{"compound": "(XeF2)8(PF5)(IF5)7", "space_group": "I4", "method": "r2SCAN+rVV10", "net spin moment [μB per atom]": 0.00}
{"compound": "Sc4AlN3", "space_group": "P6_3/mmc, #194", "method": "r2SCAN+rVV10", "net spin moment [μB per atom]": 0.00}
{"compound": "MgV3O9", "space_group": "C2/c, #15", "method": "DFT (r2SCAN)", "remark": "the magnetic order is undecided", "net spin moment [μB per atom]": 0.08}
{"compound": "spinel Na2WO4", "method": "DFT (r2SCAN)", "net spin moment [μB per atom]": 0.00}
{"compound": "Ta2PdS6", "space_group": "C2/m, #12", "method": "optB86b-vdW", "net spin moment [μB per atom]": 0.00}
{"compound": "Cu16Zn7MnSn8S32", "space_group": "I-4", "method": "DFT (r2SCAN)", "remark": "the magnetic order is undecided", "net spin moment [μB per atom]": 0.08}
{"compound": "Ra2LaAsO6", "space_group": "Fm-3m, #225", "method": "DFT-PBEsol", "net spin moment [μB per atom]": 0.00}
{"compound": "ordered Rb0.75Li0.25O2", "space_group": "I4/mmm, #139", "method": "hybrid DFT (HSE06)", "remark": "the magnetic order is undecided", "net spin moment [μB per atom]": 0.33}
{"compound": "Zr3Co8Al", "space_group": "R3m, #160", "method": "DFT (r2SCAN)", "net spin moment [μB per atom]": 0.76}
{"compound": "BaZnAsF", "space_group": "P4/nmm, #129", "method": "hybrid DFT (HSE06)", "net spin moment [μB per atom]": 0.00}
{"compound": "Ti2VO5", "space_group": "Cmcm", "method": "r2SCAN+U", "net spin moment [μB per atom]": 0.38}
{"compound": "VSe2I2", "space_group": "C2/m", "method": "DFT (r2SCAN)", "net spin moment [μB per atom]": 0.00}